trigonal Cr₅HfNb₆Se₁₈ in P-31m, no. 162 by r²SCAN => V/N 21 Å^3/atom
orthorhombic CaPtAl₂ in Cmcm, no. 63 by the RPA on formation and cohesion (on r2SCAN's orbitals) => ΔE_f^RPA -0.86 eV/atom, atomisation energy per atom within the random phase approximation (RPA) 4.26 eV/atom
monoclinic Mg₉Sb₄As₂ in C2/m, no. 12 by HSE06+D3 => calculated band gap 1.1 eV
rhombohedral silicon pyrophosphate in R-3, no. 148 by r²SCAN => enthalpy of formation -2.5 eV/atom
tetragonal ditantalum boride in I4/mcm, no. 140 by r²SCAN => enthalpy of formation -0.6 eV/atom
tetragonal cesium selenide in P4₂/mnm, no. 136 by diffusion Monte Carlo on cohesion (with LDA's fixed nodes) => diffusion Monte Carlo cohesive energy 2.52 eV/atom [expt.: Cs2Se (phase not stated): cohesive energy 2.85 eV per atom (heats of formation)]
orthorhombic CuPd₂F₆ in Pbca, no. 61 by r²SCAN => mass per unit volume 6.07 g cm⁻³, energy relative to competing phases 13 meV/atom, cohesive energy of the solid 3.47 eV/atom
cubic V₆IrSi in Pm-3, no. 200 by r²SCAN => calculated band gap 0.0 eV
orthorhombic Al₄GeC₂ in Cmcm, no. 63 by r²SCAN => mass per unit volume 2.96 g cm⁻³, energy relative to competing phases 120 meV/atom, cohesive energy of the solid 4.81 eV/atom
tetragonal InAlBi₂ in I-42d, no. 122 by r2SCAN+rVV10 => calculated band gap 0.0 eV
orthorhombic Ba₃BiSnO₄ in Pmmn, no. 59 by r²SCAN => V/N 22 Å^3/atom
Ba3O2(O2) in I4/mmm by r²SCAN => enthalpy of formation -2.4 eV/atom
tetragonal Sr₂YFe₃O₈ in P4/mmm, no. 123 by derived from the RPA on the spins' coupling (on r2SCAN+U's orbitals) => RPA stabilisation of the most favourable antiparallel state with respect to the ferromagnet 252 meV per magnetic atom
monoclinic AgCdGaTe₃ in Cm, no. 8 by r2SCAN+rVV10 => mass per unit volume 5.88 g cm⁻³, energy relative to competing phases 22 meV/atom, cohesive energy of the solid 2.86 eV/atom
monoclinic Sc₆O₅ in C2/m, no. 12 by r²SCAN => V/N 12 Å^3/atom
rhombohedral Co₂ClF₃ in R-3m, no. 166 by r2SCAN+U+rVV10 => V/N 17 Å^3/atom
tetragonal Sc₅Pd₂H₆ in I4/mmm, no. 139 by r²SCAN => elastic shear modulus 49 GPa, Young's modulus 129 GPa
TiNb2C3 in P-3m1 by r²SCAN => calculated band gap 0.0 eV
monoclinic Sr₄CoN₃ in P2/m, no. 10 by r²SCAN (remark: the magnetic order is undecided) => maximum local magnetic moment 2.06 Bohr magnetons, saturation magnetic polarisation J_s 0.00 T, absolute spin polarisation at the Fermi level 0.00 %, min(E_non-FM) − E_FM -2 meV per magnetic atom
Sc2Zr4O8Se2S in P-3m1 by HSE => calculated smallest direct band-gap energy E_g,dir 2.22 eV, calculated band gap with SOC 1.71 eV
triclinic Ba₂MoN₂ in P-1, no. 2 by r2SCAN+rVV10 => total magnetic moment per atom 0.0 μB per atom
VTlH in I4/mmm by r²SCAN => total magnetic moment per atom 0.0 μB per atom
tetragonal MgCr₆Sn in I4/mmm, no. 139 by r²SCAN => V/N 16 Å^3/atom
monoclinic WSbO₅ in C2/c, no. 15 by r2SCAN+rVV10 => V/N 13 Å^3/atom
triclinic Bi₂PN in P1, no. 1 by r2SCAN+rVV10 => V/N 24 Å^3/atom
BaMn2N2 in I4/mmm by r²SCAN => total magnetic moment per atom 0.0 μB per atom
triclinic Re₃HSe₄ in P-1, no. 2 by DD-r2SCANH with spin-orbit coupling => calculated band gap 1.8 eV
V2FeIr in P-4m2 by r²SCAN => V/N 13 Å^3/atom
LaYIn4 in Amm2 by r²SCAN => total magnetic moment per atom 0.0 μB per atom
tetragonal Co₄Mn₄Al₃SiP₄N₁₆ in P-4, no. 81 by r²SCAN => enthalpy of formation -0.7 eV/atom
monoclinic lanthanum oxyhydroxide in P2₁/m, no. 11, (1 0 -2) facet by r²SCAN => γ_surf 0.6 J/m²
orthorhombic neodymium disulfide in Pnma, no. 62 by HSE (remark: 4f levels left out) => calculated band gap 1.0 eV